First-principles data

When Hf₄WZn₃ (P4/mmm, no. 123) is calculated with r2SCAN, the volume is 18.0 Å^3/atom. When SrCu2Sn2 (C2/m) is calculated with r2SCAN, the minimum Cu–Cu interatomic distance is 2.57 angstrom, the NN Cu–Sn separation is 2.61 angstrom and the NN Sr–Cu separation is 3.20 angstrom.